Simulation summary

formula, space group, system, theory, remark, result
TiCr₃Te₈, "R-3m, #166", -, TM, -, magnetic moment 0.61 μB/atom
ScAgZnAl(110) surface, "F-43m, #216", thickness t = 9.1 Å, DFT-PBEsol, -, E_surf 1.31 J/m²
YScIn₂N₄(110) surface, "P4mm, #99", thickness t = 9.4 Å, HSE12s, -, computed electronic band gap 1.69 eV
TaTi₂Si₃, "P2/m, #10", "neutral vacancy on the Ta sublattice (V_Ta), 36-atom cell, chemical potentials of the pure elements", MACE-MPA-0 (machine-learned potential), -, energy of formation 1.28 eV
BaInP, "Pnma, #62", -, DFT-PBEsol, -, "DOS near E_F (about ±0.4 eV) 0.212 states/eV per atom; Hill-averaged shear modulus G_H 25.67 GPa; polycrystalline Young's modulus (Hill) 64.28 GPa; VRH Poisson's ratio 0.252; speed of sound (longitudinal, polycrystalline) 3.796 km s⁻¹; polycrystalline shear wave velocity 2.185 km s⁻¹"
SrCu₃Ge₂(100) surface, "C2/m, #12", thickness t = 14.2 Å, DFT-r2SCAN, -, work function Φ 3.62 eV
ZrMnPt₂(100) surface, "I-4m2, #119", thickness t = 3.9 Å, vdW-DF-C09, doubtful: it includes the strain energy of another functional's geometry, E_surf 2.45 J/m²
Ti2As, Pnma, "(001) surface, 12.2 Å film", r2SCAN+SOC, -, work function Φ 4.02 eV
RhZn8, I4/mmm, "(110) surface, 11.5 Å film", DFT-PBEsol, -, work function Φ 4.40 eV
Y₆TaO₁₂, "R-3, #148", "S-on-O substitution (S_O) (next to 4 Y), 8.33% S doping", vdW-DF-C09, -, DOS near E_F (about ±0.4 eV) 0.179 states/eV per atom
Y₃PdZn₃Ge₂, "P-62m, #189", -, v2-sregTM, -, DOS near E_F (about ±0.2 eV) 0.390 states/eV per atom
Co2PdNi, I-4m2, "(100) surface, 5.4 Å film", DFT-HSE06, "doubtful: the cells may be in different spin or electronic states, so their differences needn't come from the stated change", DOS near E_F (about ±0.2 eV) 0.216 states/eV per atom; spin polarisation in the vicinity of the Fermi level 8.16 %; maximum atom-resolved spin moment 2.392 μ_B
Ru₄Rh₃, "P6₃/m, #176", "neutral vacancy on the Rh sublattice (V_Rh), in the ruthenium-rich limit, using a cell of 28 atoms", r2SCAN+SOC, doubtful: it includes the strain energy of another functional's geometry, energy of formation 2.05 eV
VP₂O₇, "C2/c, #15", "Ta-on-vanadium substitution (Ta_V), 1/4 substitution", DFT-PBEsol, -, a-axis lattice constant 15.59 Å; unit-cell parameter b 3.920 Å; c-axis lattice parameter 9.723 Å; mean distance between the dopant and the closest atom 1.824 Å; volume change per atom -2.406 %
Mo₂WZrS₆Te₂, "Cm, #8", -, HSE06+D3(BJ), -, DOS near E_F (about ±0.4 eV) 0.287 states/eV per atom
fergusonite lutetium orthoniobate, "C2/c, #15", -, MS-PBEl, doubtful: it includes the strain energy of another functional's geometry, formation energy from the elements -3.10 eV per atom